Q: What does r²SCAN give for CoIn6Bi2 (10-10) (P-62m) (6.9 Å film) (remark: doubtful)?
A: The density of electronic states g(E) within roughly 0.2 eV on either side of the Fermi level is 0.611 states/eV per atom.

Task: estimate the HISS result for BaAgF5 (0 1 0) (P-1) (13.5 Å film).
Answer: calculated minimum direct band gap 4.004 eV

Task: estimate the GGA-PBEsol result for Pd7Cu4Ga (P-3m1).
Answer: density of electronic states g(E) within roughly 0.4 eV on either side of the Fermi level 0.652 states/eV per atom, elastic stiffness constant C11 287.3 GPa, elastic stiffness constant C12 158.1 GPa, elastic stiffness constant C13 109.2 GPa, elastic stiffness constant C33 337.2 GPa and elastic stiffness constant C44 31.74 GPa

Task: estimate the PET-OMAD-S (machine-learned potential) result for a neutral vacancy on the As sublattice (VAs) (site 1 of 2) in In3N2As (Cm) (36-atom cell, from the pure elements).
Answer: ΔE_f 0.83 eV

Task: estimate the GGA-PBEsol result for La3Li3Bi4 (I-43d).
Answer: unit-cell parameter a 10.09 angstrom, crystal density 8.237 g/cm3, average distance from each atom to its closest neighbor 2.886 angstrom and average distance between Bi and its 3 nearest neighbours 2.800 angstrom

Q: What does vdW-DF3-opt2 give for AgSn4 (Ccce)?
A: The mean atomic volume is 25.7 Å³/atom.

Task: estimate the r2SCAN+rVV10 result for In substituting for Sn in SrLa2Sn2 (P4/mbm) (1 in 12).
Answer: density of electronic states g(E) within roughly 0.4 eV on either side of the Fermi level 0.695 states/eV per atom

Task: estimate the r2SCAN+D3(BJ) result for a 2D slab of In7GaSe8.
Answer: calculated largest spacing between adjacent energy levels near the Fermi level 1.931 eV and calculated HOMO-LUMO gap 1.931 eV